## Ba$_{2}$GeTe$_{2}$Se$_{2}$ (space group #11), Se vacancy
r2SCAN+rVV10 with HSE06 band edges results
remark: further charges may be stable
E(+2/0) - E$_{VBM}$: 0.30 eV
E$_{CBM}$ - E(+2/0): 1.26 eV